Q: What does PBEsol on rescaled r²SCAN geometries give for a free-standing wire, 1.91 nm across and running along [001], of CuAl2 in I4/mcm, tetragonal (Al64Cu32 per period, 96 atoms in total) (remark: this method missed its lab check on elements' work functions)?
A: The workfunction ϕ is 4.38 eV.

Task: estimate the r²SCAN+rVV10 result for a fully strained (unrelaxed in-plane) epitaxial Re layer on W(110) (2-ML overlayer).
Answer: electronic work function (EWF) 4.89 eV, shortest distance between the first layer and substrate W atoms 2.70 Å, first-layer Bader charge per atom -0.08 e, absolute Hirshfeld spin moment per atom of the top layer 0.00 μB and top-layer d-band centroid relative to the Fermi energy -0.65 eV

Q: What does rev-vdW-DF2 give for the (112) facet of tetragonal MoSi2, Si-terminated, with adsorbed OH (A = 1.24 nm²)?
A: The work function Φ at 0.8 nm⁻² is 4.57 eV, the Bader net charge per adsorbed species (mean) at 0.8/nm² is -0.81 e, the work function Φ at 3.2 nm⁻² is 4.61 eV, the Bader net charge per adsorbed species (mean) at 3.2/nm² is -0.81 e, the work function Φ at 4.8 nm⁻² is 4.66 eV and the Bader net charge per adsorbed species (mean) at 4.8/nm² is -0.81 e.

Task: estimate the rev-vdW-DF2 result for C2H5 adlayer on the Al/Co-terminated CoAl(110) surface (A = 0.91 nm²) (remark: a forced packing, past saturation).
Answer: work function Φ at 9.9 nm⁻² 3.97 eV, Bader net charge per adsorbed species (mean) at 9.9/nm² -0.59 e, work function Φ at 11.0 nm⁻² 3.95 eV and Bader net charge per adsorbed species (mean) at 11.0/nm² -0.59 e

Task: estimate the r²SCAN+rVV10 result for a fully strained (unrelaxed in-plane) epitaxial Co layer on Pt(111) (1-monolayer film) (remark: the slab's magnetism may be an artefact).
Answer: electronic work function (EWF) 4.70 eV, shortest distance between the first layer and substrate Pt atoms 2.55 Å, first-layer Bader charge per atom 0.27 e, absolute Hirshfeld spin moment per atom of the top layer 2.14 μB and top-layer d-band centroid relative to the Fermi energy -1.70 eV

Q: What does PBEsol on rescaled r²SCAN geometries give for a free-standing 0.8 nm thick (100) film of Al in Fm-3m (4 atomic layers) (remark: this method missed its lab check on elements' work functions)?
A: The workfunction ϕ is 4.34 eV.

Q: What does r²SCAN+rVV10 give for pseudomorphic Fe on Ir(111) (1 monolayer)?
A: The electronic work function (EWF) is 4.76 eV, the shortest distance between the first layer and substrate Ir atoms is 2.60 Å, the first-layer Bader charge per atom is 0.31 e, the absolute Hirshfeld spin moment per atom of the top layer is 3.13 μB and the top-layer d-band centroid relative to the Fermi energy is -1.34 eV.

Q: What does rev-vdW-DF2 give for adsorbed OH on the (111) surface of iridium (A = 1.03 nm²) (remark: lies above a mixture of thinner and denser layers in rev-vdW-DF2)?
A: The work function Φ at 5.8 nm⁻² is 5.67 eV, the Bader net charge per adsorbed species (mean) at 5.8/nm² is -0.40 e, the work function Φ at 7.8 nm⁻² is 5.58 eV, the Bader net charge per adsorbed species (mean) at 7.8/nm² is -0.39 e, the work function Φ at 11.6 nm⁻² is 5.81 eV and the Bader net charge per adsorbed species (mean) at 11.6/nm² is -0.37 e.

Task: estimate the DFT (r2SCAN) result for a freestanding 3.11-nm-thick (111)-oriented thin film of NiSi2 in Fm-3m, cubic (slab of 30 atomic layers cleaved to leave Si 0.78 Å above the underlying Ni plane on each face) (remark: this method missed its lab check on elements' work functions).
Answer: workfunction ϕ 4.65 eV

Q: What does r²SCAN+rVV10 give for initially bare Cu(110), after adsorbing 5.6 I per nm² (0.72 nm² cell) (remark: this method missed its lab check on level shifts)?
A: The electronic work function is 4.44 eV and the ΔΦ relative to the unmodified surface is -0.11 eV.

Task: estimate the rev-vdW-DF2 result for an adlayer of (CH3)3CN on Si-terminated Mo5Si3(110) (1.01 nm² cell) (remark: the surface itself rearranges; a forced packing, past saturation).
Answer: work function Φ at 5.0 nm⁻² 3.52 eV and Bader net charge per adsorbed species (mean) at 5.0/nm² -1.30 e

Task: estimate the r²SCAN+rVV10 result for a fully strained (unrelaxed in-plane) epitaxial Os layer on W(110) (1-monolayer film).
Answer: electronic work function (EWF) 4.72 eV, shortest distance between the first layer and substrate W atoms 2.63 Å, first-layer Bader charge per atom -0.44 e, absolute Hirshfeld spin moment per atom of the top layer 0.00 μB and top-layer d-band centroid relative to the Fermi energy -1.35 eV

Task: estimate the rev-vdW-DF2 result for an adlayer of atomic Si on Si-terminated C49-TiSi2(021) (axes a < c < b) (A = 1.36 nm²).
Answer: work function Φ at 0.7 nm⁻² 4.96 eV, Bader net charge per adsorbed species (mean) at 0.7/nm² 0.03 e, work function Φ at 3.7 nm⁻² 5.04 eV, Bader net charge per adsorbed species (mean) at 3.7/nm² 0.01 e, work function Φ at 13.3 nm⁻² 4.96 eV and Bader net charge per adsorbed species (mean) at 13.3/nm² -0.07 e

Q: What does PBEsol on rescaled r²SCAN geometries give for a freestanding 1.1-nm-thick (100)-oriented thin film of CoSi in P2_13, cubic (20 atomic planes, top and bottom Co/Si-terminated and truncated 1.32 Å above the next Co/Si plane) (remark: this method missed its lab check on elements' work functions)?
A: The workfunction ϕ is 4.77 eV.

Q: What does rev-vdW-DF2 give for adsorbed CH3O on Si-terminated IrSi(011), with lattice axes ordered b < a < c (A = 1.57 nm²) (remark: the surface itself rearranges)?
A: The work function Φ at 6.4 nm⁻² is 4.13 eV, the Bader net charge per adsorbed species (mean) at 6.4/nm² is -0.78 e, the work function Φ at 7.6 nm⁻² is 3.89 eV, the Bader net charge per adsorbed species (mean) at 7.6/nm² is -0.78 e, the work function Φ at 8.9 nm⁻² is 3.41 eV and the Bader net charge per adsorbed species (mean) at 8.9/nm² is -0.78 e.

Q: What does DFT (r2SCAN) give for a free-standing 1.17 nm thick (100) film of NbP in I41md (7 atomic layers) (remark: this method missed its lab check on elements' work functions; magnetic here, unlike the bulk, perhaps spuriously)?
A: The workfunction ϕ is 4.69 eV.

Q: What does rev-vdW-DF2 give for an adlayer of SiH3 on Si-terminated TiSi(210) (axes b < c < a) (0.97 nm² cell) (remark: at best metastable in rev-vdW-DF2)?
A: The work function Φ at 7.2 nm⁻² is 4.89 eV and the Bader net charge per adsorbed species (mean) at 7.2/nm² is -0.25 e.

Task: estimate the rev-vdW-DF2 result for an adlayer of Cp on Pt(111) (1.69 nm² cell) (remark: a forced packing, past saturation).
Answer: work function Φ at 4.7 nm⁻² 3.96 eV and Bader net charge per adsorbed species (mean) at 4.7/nm² -0.09 e

Q: What does RPBE on rescaled r²SCAN geometries give for a freestanding 3.13-nm-thick (100)-oriented thin film of RuAl in Pm-3m, cubic (21 atomic layers, symmetric Al termination) (remark: this method missed its lab check on elements' work functions)?
A: The workfunction ϕ is 3.13 eV.

Q: What does rev-vdW-DF2 give for an adlayer of atomic N on Al-terminated Al3Ta(110) (1.4 nm² cell)?
A: The work function Φ at 0.7 nm⁻² is 4.12 eV, the Bader net charge per adsorbed species (mean) at 0.7/nm² is -2.00 e and the work function Φ at 2.2 nm⁻² is 4.16 eV.

Q: What does rev-vdW-DF2 give for one gallium atom on an unsupported 1H-phase NbS2 monolayer with one sulfur vacancy on the upper side (adsorbed state reached from the upper face, periodic substrate layer of 47 atoms)?
A: The WF, atom side is 5.61 eV.

Q: What does rev-vdW-DF2 give for an adlayer of SiF on Ni/Si-terminated NiSi(010) (axes b < a < c) (1.16 nm² cell)?
A: The work function Φ at 10.4 nm⁻² is 6.29 eV, the Bader net charge per adsorbed species (mean) at 10.4/nm² is 0.18 e, the work function Φ at 12.1 nm⁻² is 6.61 eV, the Bader net charge per adsorbed species (mean) at 12.1/nm² is 0.14 e, the work function Φ at 13.0 nm⁻² is 6.65 eV and the Bader net charge per adsorbed species (mean) at 13.0/nm² is 0.14 e.

Task: estimate the r²SCAN+rVV10 result for an inhibitor layer of butanoic acid (bound by nPrCOOH → C4H7O2* + ½ H2) on Ru (0001), bare (1.57 nm² slab cell, inhibitor loading 0.6 molecules/nm²).
Answer: vacuum level relative to the Fermi level, E_vac − E_F 4.62 eV

Q: What does PBEsol on rescaled r²SCAN geometries give for a free-standing 1.29 nm thick (100) film of NiAl in Pm-3m (9 atomic layers, both faces Al-terminated, with 6.1 F atoms/nm² adsorbed in an ordered layer on the top face) (remark: this method missed its lab check on elements' work functions)?
A: The mean work function φ (upper and lower surfaces) is 4.95 eV.